rev-vdW-DF2 gives the band of the antisymmetric C-H stretch of CH2 bonded to C and Ga (mixed with the antisymmetric C-H stretch of CH3 bonded to C; one mode per cell) at the reacting site after the step O-H* + GaEt3 → O-GaEt2* + C2H6 on HfO$_2$($\bar{1}$11) (monoclinic, hydroxylated, terminal OH 2.3/nm², bridging OH 2.3/nm²) (1.3 nm² cell) (remark: the product may have lower forms) a mean internuclear distance r of the bonds taking part in the stretch of 1.104 angstrom.
r²SCAN ΔSCF on r²SCAN+rVV10 geometries predicts that a C atom (in a molecule with no bond to the surface; bonded to 3 H and N; one of 4 alike) of intact adsorbed Mo(NtBu)2(NMe2)2 on α-cristobalite SiO2(101) with 2.4 OSiMe3 and 2.4 OH per nm² (coverage 0.61 per nm²) (remark: its lab check passed, but had no case like this; one of several forms of this termination) has a C 1s BE (vs. E$_{vac}$ of the adsorbate-free surface, one-point calibration to experiment) of 289.91 eV.
r2SCAN meta-GGA predicts that a Ga atom (bonded to 4 O; 3.52 Å from the defect) at an O vacancy (charge 0; the missing O was bonded to 1 In and 2 Ga; nearest metals Ga at 1.2 Å, In at 2.2 Å, Ga at 2.6 Å, Ga at 2.8 Å and Ga at 3.5 Å) in amorphous In-Ga oxide (In:Ga = 1:2) (remark: not checked against measurements; a learned potential made the glass; with the core hole its sign may differ) has an initial-state chemical shift of the Ga 1s binding energy from its mean in the defect-free film of -0.24 eV and an initial-state contribution to the Ga 1s binding energy shift, referenced to the same atom with no defect present of 0.01 eV.
r2SCAN meta-GGA gives an O atom (bonded to 1 Ga and 3 Zn; 3.24 Å from the defect) at an O vacancy with one H 2.2 Å away (charge -1; as H on metal; the missing O was bonded to 1 Ga and 3 Zn; the metals nearest to the vacant site are Zn at 1.5 Å, Zn at 1.9 Å, Zn at 2.1 Å, Ga at 2.3 Å and Ga at 3.4 Å) in Ga-Zn-O in the amorphous phase (Ga:Zn at. ratio 1:1) (remark: not checked against measurements; a learned potential made the glass; the structure isn't a minimum in HSE06; metals trap two of the electrons; without the cell's charged background, about 0.2 eV higher per unit of positive charge; with the core hole its sign may differ) an initial-state chemical shift of the O 1s binding energy from its mean in the defect-free film of -0.06 eV and an initial-state contribution to the O 1s binding energy shift, referenced to the same atom with no defect present of 0.03 eV.
RPBE-D3//r²SCAN+rVV10 gives HNMe2 adsorbed on Ge(110), with one H on each top Ge atom (coverage 0.74 per nm², intact) (remark: not checked against measurements) an E$_{ads}$ (negative for stable adsorption) of -0.30 eV.
LDA on r²SCAN+rVV10 geometries gives an unsupported 10-cation-layer (111) slab cleaved from ferroelectric o-Hf$_{0.5}$Zr$_{0.5}$O$_2$ (Pca21) (polar axis c, Hf and Zr in alternate planes, with 4 H2O taken up on each face and 1 × (H⁺ taken off on the positive face and H⁺ added on the negative face) per 45 Å² cell) (remark: not checked against measurements; some molecules are loosely bound and turn easily; sensitive to the arrangement of H) a vacuum level (VL) offset of the +P face with respect to the −P face of 0.74 eV.
r²SCAN ΔSCF on r²SCAN+rVV10 geometries predicts that a C atom (bonded to H, 2 C and Zr; one of 5 alike) of intact adsorbed ZrCp(NMe2)3 on clean GaAs(110) surface (coverage 0.74 per nm²) (remark: not checked against measurements) has a C 1s binding energy shift with respect to C bonded to H, 2 C and Zr in the free CpZr(NMe2)3 molecule of -0.14 eV, an initial-state part of the C 1s shift (relative to C bonded to H, 2 C and Zr in gaseous ZrCp(NMe2)3) of 1.13 eV and a final-state (screening) part of the C 1s shift (relative to C bonded to H, 2 C and Zr in gaseous ZrCp(NMe2)3) of -1.27 eV.
optB88-vdW//rev-vdW-DF2 predicts that the reaction Si3H8* → SiH3SiH2* + SiH3* on Si-terminated IrSi(011) (axes b < a < c) precovered with 7.6 Si per nm² (1.57 nm² cell) (remark: the same calculation in rev-vdW-DF2 missed its lab check on clean surfaces' barriers; it binds differently on the clean surface; the clean surface's value is doubtful) has a transition-state destabilization relative to the clean surface, both energies referenced to the gas (positive = less stable) of 0.41 eV.
DD-PBE0 on HSE06 geometries gives chromium substituting for gallium in gallium mononitride (charge -1, spin 2, about C3v symmetry, nucleus: Cr with 4 N at 2.02 to 2.10 Å, part of the defect and with the most spin) (remark: not checked against measurements) a ⁵³Cr quadrupolar coupling constant C$_Q$ of -46.1 MHz.
harmonic transition-state theory on RPBE//rev-vdW-DF2 gives the reaction Hf(N(CH3)2)3(NH3)(Cp)* → Hf(HN(CH3)2)(N(CH3)2)2(NH2)(Cp)* on Hf/N-terminated HfN(100) (remark: a much lower path may exist) a log10 of the rate constant of the forward reaction in s⁻¹ at 200 °C of 1.2, a log10 of the rate constant of the forward reaction in s⁻¹ at 300 °C of 3.3, a log10 of the rate constant of the forward reaction in s⁻¹ at 400 °C of 4.7 and a decadic logarithm of the backward rate coefficient in s⁻¹ at 300 °C of -3.8.
r2SCAN meta-GGA gives α-Ga$_2$O$_3$:Ta (R-3c) with 1.56% of Ga replaced by Ta (6.5 × 10^20 cm^-3) (periodic array of neutral dopants, at the undoped r2SCAN lattice, site symmetry 1, no spin-orbit coupling) (remark: the same calculation in HSE06 missed its lab check; another form is close in energy, and other methods may prefer it) a theoretical Δ(E$_C$ − E$_V$) of the pristine host with the same density n of jellium-compensated electrons of -0.009 eV, an optical effective mass of the undoped host with the same number of electrons added in a jellium background of 0.373 m₀ and an unscreened plasma energy ħω_p of the undoped host at the same electron density in jellium of 1.55 eV.
r²SCAN+rVV10 gives a bilayer of α-In2Se3-type Al2Te3 (fourfold side down) on α-In2Se3-type Al2Te3 (fourfold side up) sliding from AcBbA BaAcB to AcBbA CbBaC stacking (sites lettered from the bottom, anions in capitals) (remark: not checked against measurements; a change to the β form may be easier than sliding) a sliding barrier (out of AcBbA CbBaC stacking) of 17.91 meV per unit cell, a sliding barrier per area (out of AcBbA CbBaC stacking) of 1.239 meV/Å² and a sliding barrier (out of AcBbA BaAcB stacking) of 16.05 meV per unit cell.
HSE06 on r²SCAN geometries gives an O atom (bonded to 4 In; 2.85 Å from the defect) at an O vacancy (charge 0; the missing O was bonded to 3 In and 1 Zn; nearest metals Zn at 1.8 Å, In at 1.8 Å, In at 2.5 Å, In at 2.7 Å and Zn at 3.8 Å) in In-Zn-O in the amorphous phase (In:Zn at. ratio 2:1) (remark: such values missed their lab check; a learned potential made the glass) a nuclear quadrupole coupling constant C_Q of ¹⁷O of 2.55 MHz.
HSE06 ΔSCF on r²SCAN geometries predicts that an O atom (of a hydroxyl; neighbours Ga at 1.88 Å (which has 4 O), Ga at 2.02 Å (5 O); H at 0.975 Å; 0.97 Å from the defect) at interstitial H (charge -1; as a hydroxyl; nearest metals Ga at 2.4 Å, Ga at 2.4 Å, In at 3.0 Å, In at 3.0 Å and Zn at 3.3 Å) in a-InGaZnO (In:Ga:Zn = 3:1:1) (remark: a learned potential made the glass; metals trap two of the electrons, and in HSE06 such forms are almost never as stable as charge +1; includes a lasting rearrangement of the glass; without the cell's charged background, about 0.2 eV higher per unit of positive charge) has an O 1s core-level binding energy shift relative to the O average in the defect-free film of 1.17 eV.
G0W0 from r²SCAN + r²SCAN relaxation energies predicts that phosphorus substituting for zinc in ordered Mg$_{0.25}$Zn$_{0.75}$Se in P$\bar{4}$3m, cubic (an ordered alloy) (remark: an unsure finite-size correction; a charge may not be stable; the host's gap may be too narrow; not converged with the cell's size; not checked against measurements) has a charge-state transition level (3+/2+) referenced to the VBM of 0.65 eV.
r²SCAN molecular dynamics predicts that a primary knock-on aluminum atom in aluminium trifluoride (α-AlF3 structure, bonded to 6 F, 176-atom cell at 0 K, kicked about 3° off [11-20], 38° from pointing at a bonded neighbour, on a line that passes 0.2 Å from the Al atom 4.8 Å ahead) has a maximum kinetic energy of any atom other than the PKA at a recoil energy of 11.9 eV of 2.3 eV, a maximum kinetic energy of any atom other than the PKA at a recoil energy of 14.3 eV of 2.7 eV, a maximum kinetic energy of any atom other than the PKA at a recoil energy of 17.2 eV of 3.1 eV, a maximum kinetic energy of any atom other than the PKA at a recoil energy of 20.6 eV of 3.6 eV, a maximum kinetic energy of any atom other than the PKA at a recoil energy of 24.8 eV of 4.0 eV and a maximum kinetic energy of any atom other than the PKA at a recoil energy of 29.7 eV of 5.5 eV.
PBEsol on HSE06 geometries predicts that a Si dangling bond (backed by two O and one Si) with As in place of the Si (charge 0; 1.5 Å into the amorphous SiO2 from the interface; nearest its centre are As at 0.0 Å, O at 1.8 Å and O at 1.8 Å) in a stack of SiO2 on Si(110) (remark: atoms' shifts narrowly missed their lab check; one small model of the interface) has an initial-state O 1s binding energy shift due to the defect, for a single atom 3.6 Å from the defect centre of 0.05 eV, an initial-state Si 2p binding energy shift due to the defect, for a single atom 3.6 Å from the defect centre of 0.01 eV, an initial-state O 1s binding energy shift due to the defect, for a single atom 3.8 Å from the defect centre of -0.01 eV, a mean initial-state O 1s core-level shift (CLS) in binding energy due to the defect for 2 atoms at 3.9 Å from its centre of -0.01 eV, a mean initial-state O 1s core-level shift (CLS) in binding energy due to the defect for 2 atoms at 4.0 Å from its centre of 0.00 eV and an initial-state Si 2p binding energy shift due to the defect, for a single atom 4.0 Å from the defect centre of 0.02 eV.
DD-PBE0 on HSE06 geometries gives a pair made of lithium at an interstitial site and a monovacancy in elemental silicon (charge +1, spin 1, about C3v symmetry, nucleus: Si with 3 Si at 2.35 to 2.36 Å, 3.93 Å from the atom with the most spin) a N↑ − N↓ in the atom's Voronoi cell of -0.071 electrons.
r²SCAN ΔSCF on HSE06 geometries gives an O atom (bonded to 1 H at 0.97 Å, 1 Ga at 1.98 Å, 1 Zn at 2.22 Å and 1 In at 2.24 Å; bonded to the added H; 3.1 Å into the amorphous InGaZnO4 from the interface) at Mg on Ga's site with added H (charge 0; 3.3 Å into the amorphous InGaZnO4 from the interface) in a stack of bilayer model 2 of a-SiO$_2$ on top of a-InGaZnO$_4$ (remark: atoms' shifts narrowly missed their lab check; one small model of the interface) an O 1s core-level shift relative to the same atom in the defect-free structure of 2.08 eV.
HSE06 on r²SCAN geometries gives a Ga atom (bonded to 4 O; to 5 O without the defect; 3.60 Å from the defect) at an O vacancy (charge +2; the missing O was bonded to 1 In and 2 Ga; nearest metals In at 1.9 Å, Ga at 2.2 Å, Ga at 2.7 Å, Ga at 3.4 Å and Ga at 3.5 Å) in a-InGaZnO (In:Ga:Zn = 3:2:1) (remark: such values missed their lab check; a learned potential made the glass; includes a lasting rearrangement of the glass) a nuclear quadrupole coupling constant C_Q of ⁷¹Ga of -25.2 MHz.
harmonic transition-state theory on optB88-vdW//rev-vdW-DF2 gives the reaction NO* → N* + O* on Al/Cu-terminated θ-CuAl2(101) (remark: the same calculation in rev-vdW-DF2 missed its lab check on barriers; the surface itself rearranges) a log10(k$_{rev}$/s⁻¹) at 300 °C, per site at unit coverages of -16.5.
RPBE//r²SCAN+rVV10 predicts that the etch reaction SnF4(s) + 3 HCOOH(g) → SnF(HCOO)3(g) + 3 HF(g) of bulk crystalline SnF$_4$ in I4/mmm (remark: only r2SCAN+rVV10 has a lab check's verdict) has an overall ΔE per removed atom of 0.38 eV.
transition-state theory with Eckart tunneling on ωB97M-V//ωB97X-D3(BJ) gives the gas-phase addition Ta((CH3)3CN)(N(CH3)2)3 + Si2H6 → Ta(SiH3NC(CH3)3)(N(CH3)2)3(SiH3) (remark: not checked against measurements; a lower saddle may exist; may be far slower at low pressure) a log10 of the per-collision reaction probability at 100 °C in the high-pressure limit of -24.1, a log10 of the per-collision reaction probability at 200 °C in the high-pressure limit of -20.4, a log10 of the per-collision reaction probability at 300 °C in the high-pressure limit of -17.9 and a log10 of the per-collision reaction probability at 400 °C in the high-pressure limit of -16.2.
r2SCAN meta-GGA gives a Zn atom (bonded to 4 O; 2.46 Å from the defect) at interstitial H (charge -1; as a hydroxyl; nearest metals Zn at 2.5 Å, Zn at 2.5 Å, Zn at 2.5 Å, Zn at 2.6 Å and Zn at 3.1 Å) in In-Zn-O in the amorphous phase (In:Zn at. ratio 1:5) (remark: not checked against measurements; a learned potential made the glass; it may ionize in a larger cell; metals trap two of the electrons, and in HSE06 such forms are almost never as stable as charge +1; without the cell's charged background, about 0.2 eV higher per unit of positive charge; with the core hole its sign may differ) an initial-state chemical shift of the Zn 1s binding energy from its mean in the defect-free film of -0.36 eV and an initial-state contribution to the Zn 1s binding energy shift, referenced to the same atom with no defect present of -0.49 eV.